DFT results

r2SCAN+rVV10 run on 2×2 Al adatom structure of clean AlN(0001̄), neutral Sb atom on N's site, 1.00 nm² cell (remark: this method missed its lab check; includes a rearrangement of the surface) finished: segregation energy from the fifth atomic layer to the top atomic layer (a site that bears an adatom) (negative if favourable) = -6.19 eV, segregation energy from the fifth atomic layer to the top atomic layer (a threefold site) (negative if favourable) = -5.38 eV, segregation energy from the fifth atomic layer to the third atomic layer (negative if favourable) = -2.66 eV